Within GGA-PBEsol, RbKBr2F2 (Cmcm) is found to have a polycrystalline transverse sound velocity of 1.487 km/s and a Debye temperature Θ_D from the average sound velocity of 170.2 K. Within PET-OMat-S (machine-learned potential), monoclinic Mg3TaNb2N6 (C2/m) is found to have a polycrystalline transverse sound velocity of 4.368 km/s and a Debye temperature Θ_D from the average sound velocity of 655.4 K. RbNaGe2H6 (Pm) was studied in GGA-PBEsol, where its polycrystalline transverse sound velocity equals 1.589 km/s and its Debye temperature Θ_D from the average sound velocity equals 207.3 K. Within PET-OMat-S (machine-learned potential), monoclinic ordered Ca2SnTe1.5Se1.5 (C2/m) is found to have a polycrystalline transverse sound velocity of 2.287 km/s and a Debye temperature Θ_D from the average sound velocity of 242.9 K. orthorhombic ordered Ba0.5Sr0.25Ca0.25Se (Cmmm) was studied in PET-OMat-S+D3(BJ) (machine-learned potential), where its polycrystalline transverse sound velocity equals 2.359 km/s and its Debye temperature Θ_D from the average sound velocity equals 244.8 K. Within SevenNet-0 (machine-learned potential), rhombohedral FeNi5Te6 (R-3) is found to have a polycrystalline transverse sound velocity of 1.184 km/s and a Debye temperature Θ_D from the average sound velocity of 152.1 K. Within PET-OMAD-S (machine-learned potential), K4ICl7 (P1) is found to have a polycrystalline transverse sound velocity of 1.456 km/s and a Debye temperature Θ_D from the average sound velocity of 150.9 K. Within GGA-PBEsol, tetragonal Pt3Ni2Cd (P4/mmm) is found to have a polycrystalline transverse sound velocity of 2.132 km/s and a Debye temperature Θ_D from the average sound velocity of 295.8 K.